Simulation summary

surface-hydroxylated m-HfO2(-111) (2.3 OH_t and 2.3 OH_br per nm²), Hf atom (in C8H20HfN2; bonded to 2 N, and to 4 O of the surface) of the adsorbed product of the step O-H* + O-Hf(NEt2)3* → (O)2Hf(NEt2)2* + HNEt2 (earlier: Hf(NEt2)4 binds at O-H and loses NEt2 as HNEt2), adsorbate coverage of 0.76 per nm² by PBEsol ΔSCF on r2SCAN+rVV10 geometries (remark: its lab check passed, but had no case like this; the product may have lower forms; less sure for a transition metal in a compound) -> Hf 4f7/2 BE shift from the substrate signal -0.92 eV